Computed values

compound; space group; system; theory; remark; result
CsCl-type RuAl; -; -; DFT (PBE); without LO-TO splitting; top optical phonon 308 cm⁻¹
Mg2CdZnS4; I-42m, #121; -; DFT (PBEsol); -; calculated band gap 2.13 eV
Sc2InP3; P-6m2, #187; -; r2SCAN meta-GGA; -; volume 20.0 Å³ per atom
AgAl2S4; I4/mmm; -; PET-OMat-S (machine-learned potential); -; energy of formation -0.04 eV per atom
V3Mo2N5; R-3m, #166; -; PET-OMat-S (machine-learned potential); -; volume 9.3 Å³ per atom
Sn2TeSe; Pmc21; on the lattice of Ge2TeSe; DFT-LDA; -; density of states within about 0.4 eV of the Fermi level 0.137 states/eV per atom
α-Si3N4; -; uniaxial strain ε = -1.5% along [0001]; PW91; -; hole mass (harmonic mean over directions) 1.323 m_e
Ba2Ge; Pnma, #62; uniaxial strain ε = +2% along [100]; DFT (PBE); -; "energy relative to the unstrained cell 1.139 meV/atom; uniaxial stress, positive in tension 0.473 GPa"
Ti2ZrMoC4; C2/m, #12; -; r2SCAN meta-GGA; -; density of states within about 0.2 eV of the Fermi level 0.330 states/eV per atom
GeSiCSn; P3m1, #156; -; DFT (PBEsol); -; density of states within about 0.4 eV of the Fermi level 0.192 states/eV per atom
InAlS3; R-3c, #167; -; MACE-MPA-0 (machine-learned potential); -; "shear modulus (Hill average) 24.15 GPa; Young's modulus (Hill average) 65.48 GPa; elastic constant C11 126.3 GPa; elastic constant C12 91.02 GPa; elastic constant C13 39.68 GPa; elastic constant C33 106.2 GPa"
Ru7Cu; P4/mmm, #123; -; PET-OMat-S (machine-learned potential); without LO-TO splitting; top optical phonon 236 cm⁻¹